Computed values

Cd5OS4 (I-4m2) by r2SCAN meta-GGA -> lowest ω_opt(Γ) (< 0 if imaginary) 38.04 cm⁻¹, orientation-averaged phonon thermal conductivity at 300 K 6.451 W m⁻¹ K⁻¹, 300 K lattice thermal conductivity (LTC) transverse to the c axis 7.352 W m⁻¹ K⁻¹, average lattice thermal conductivity of the isotopically pure crystal at 300 K 6.654 W m⁻¹ K⁻¹